[v2-sregTM] HgBi₂ (10-10) surface (space group P-3m1), film 7.8 angstroms in thickness (remark: doubtful): density of states within about 0.2 eV of the Fermi energy = 0.502 states/eV per atom
[DFT (PBEsol)] Sc₄Rh₃Cu (1 1 0) surface (space group P4/mmm), film 6.7 angstroms in thickness (remark: doubtful): density of states within about 0.2 eV of the Fermi energy = 0.600 states/eV per atom
[HSE06 hybrid DFT] Y₂IrGe (0 1 0) surface (space group P2₁/m), film 8.2 angstroms in thickness: density of states within about 0.2 eV of the Fermi energy = 0.492 states/eV per atom
[SCAN+rVV10] Pt2Te (space group P63/mmc), (10-11) surface, 12.6 Å film: density of states within about 0.2 eV of the Fermi energy = 0.484 states/eV per atom